DFT results

r2SCAN shifted to the HSE06 gap gives Na₂SrThO₄ [#10] an onset of direct absorption at 1 per μm of 5.16 eV, a calculated onset above band gap of 0.32 eV, an onset of direct absorption at 10 per μm of 6.02 eV, a direct absorption at 589 nm of 0.00 per μm and an efficiency of an ideal solar cell 0.5 μm thick by direct absorption of 0.0 %. r2SCAN gives Ni5Pt2 [C2/m] a log moment slope with log volume of 0.70 and a hydrostatic bulk modulus of 225 GPa. r2SCAN gives CaPtIn [#189] a formation energy of -0.93 eV per atom. HSE06 predicts that ZnTi2Sn2O7 [C2/c] has a calculated least direct gap of 3.97 eV, a calculated band gap with spin-orbit coupling of 3.84 eV and a calculated least direct gap with spin-orbit coupling of 3.97 eV. HSE06 predicts that AlVWO6 [P-31c] has a calculated band gap of 2.56 eV. r2SCAN predicts that LaPtAlSi2 [I4mm] has a volume of 19.1 Å³ per atom. r2SCAN gives Zr3PbO [Cmcm] an elastic constant (C11) of 166 GPa, an elastic constant (C12) of 113 GPa, an elastic constant (C13) of 128 GPa, an elastic constant (C22) of 174 GPa, an elastic constant (C23) of 101 GPa and an elastic constant (C33) of 208 GPa. r2SCAN+U gives NaCaUCl₆ [#163] a sizes of spin moments (with spin-orbit coupling, U) of 2.61 μB and a net spin moment (with spin-orbit coupling) of 2.90 μB per formula unit. r2SCAN gives Mg₂PdZnGa [#11] a nearest neighbours (Pd–Ga) of 2.54 Å, a nearest neighbours (Zn–Ga) of 2.60 Å, a nearest neighbours (Mg–Zn) of 2.69 Å and a nearest neighbours (Mg–Ga) of 2.80 Å. r2SCAN gives Ce2VZnAs2O2 [P-4m2] a volume of 18.2 Å³ per atom. r2SCAN gives Cu₂SnS₃ [#44] an interband ε2 (3 eV) of 5.0 and an interband ε2 (5 eV) of 7.8. r2SCAN gives EuAl3AmO7 [Cmm2] a sizes of spin moments (with spin-orbit coupling, Eu) of 6.48 μB, a sizes of spin moments (with spin-orbit coupling, Am) of 5.60 μB and a net spin moment (with spin-orbit coupling) of 12.82 μB per formula unit.